DFT results

| Compound | Case | Functional | d_Mg–Se (4 nearest Se) [Å] | Force constant k of the Mg–Se stretch (4 nearest Se atoms) [eV/Å²] |
|---|---|---|---|---|
| SeZn | Mg substituting for Zn, neutral | HSE | 2.54 | 4.2 |